We ran r2SCAN on the (0 0 1) face of Hf2AgTe (P4/nmm, no. 129) (slab: large) and found that its chlorine adsorption energy calculated with the r²SCAN functional is -0.18 eV.